Computed values

Calculations on the K₄B₁₀O₁₅(OH)₄ (11-1) surface (space group C2/c) (top layer K, then half a plane of K₂H₂ and O, from the bulk band edges) with r²SCAN yield an electron affinity of 0.0 eV. With HSE06, we obtain for the scandium oxysulfide (10-10) surface (space group P6₃/mmc) (top layer half a plane of S, then ScO, from the bulk band edges) an electron affinity of 3.2 eV. With HSE06, we obtain for the Al₄SnO₇ (100) surface (space group Pmn2₁) (top layer SnO, then AlO, from the bulk band edges) an electron affinity of 1.9 eV. Calculations on the (010) surface of MnGa2F6 (space group C2/c) (ending in 2 F over 2 F, from the bulk band edges) with r2SCAN+U yield an electron affinity of 4.2 eV.